r²SCAN gives a Ga atom occupying an In lattice site (Ga_In) (next to 4 Bi and 2 Te) in In3BiTe2 (space group I4/mmm) (1-in-15 replacement) a lattice constant a of 4.408 Å, a lattice constant c of 18.60 Å, a mean distance from the doped site to its 6 nearest neighbours of 3.057 Å and a change in volume per atom of -0.987 %. r2SCAN+D3(BJ) gives N substituting for S (site 8 of 8) in Hf2ZrTiS8 (space group P1) (1 in 16) a lattice constant a of 3.565 Å, a lattice constant b of 6.178 Å, a lattice constant c of 11.96 Å, a mean distance from the doped site to its 3 nearest neighbours of 2.057 Å and a change in volume per atom of -3.018 %. r²SCAN predicts that ZrRhAl2 (space group P4/mmm) has a lattice constant a of 3.015 Å and a lattice constant c of 7.076 Å. r²SCAN gives a Sn atom occupying a Sc lattice site (Sn_Sc) in SrSc2O4 (space group Fd-3m) (1-in-8 replacement) a lattice constant a of 9.311 Å, a mean distance from the doped site to its 6 nearest neighbours of 2.238 Å and a change in volume per atom of 1.783 %.